Computed values

HSE06 run on Ba2HfMnO6 (space group Fm-3m) (remark: not the ground state) finished: lowest optical phonon at the zone centre (negative if imaginary) = 131.2 cm⁻¹
r²SCAN run on WPt₃ (space group Pm3̄m, No. 221), on the lattice of WNi3 finished: calculated band gap = 0.00 eV
PBEsol run on Cs₂TaSBr₅ (space group I4mm, No. 107) (remark: doubtful) finished: hole mass (harmonic mean over directions) = 1.433 m_e
PBEsol run on BaNiSn₂ (space group R3̄m, No. 166) finished: bulk modulus = 57 GPa
PBEsol run on Li₆SbO₅I (space group F4̄3m, No. 216) (remark: doubtful) finished: hole mass (harmonic mean over directions) = 2.354 m_e
r²SCAN+D3(BJ) run on SbSBr (space group P3m1, No. 156) (remark: without LO-TO splitting) finished: top optical phonon = 279 cm⁻¹
HSE06 run on Mn₂CoGa (space group P4mm, No. 99) (remark: doubtful: it relaxed to a cell whose proportions differ from the given one's by over 8%) finished: lowest optical phonon at the zone centre (negative if imaginary) = 131.5 cm⁻¹
PBEsol run on CdZr₂N (space group R3̄m, No. 166) finished: resistivity at 300 K = 28.7 μΩ cm
PBEsol run on WTaCu₂ (space group P6̄m2, No. 187) (remark: doubtful: the cell is unstable against strain in DFT) finished: elastic constant C11 = 255.6 GPa, elastic constant C12 = 285.1 GPa, elastic constant C13 = 101.7 GPa, elastic constant C33 = 350.3 GPa, elastic constant C44 = 59.58 GPa
r²SCAN run on CdPtSn2O6 (space group Cmmm), at 6 GPa finished: calculated band gap = 0.00 eV
r²SCAN+D3(BJ)-ATM run on cubic perovskite CaSnO3 (space group Pm-3m) (remark: without LO-TO splitting) finished: top optical phonon = 767 cm⁻¹
PBEsol run on Mg2Rh (space group P-3m1) finished: resistivity at 300 K = 11.9 μΩ cm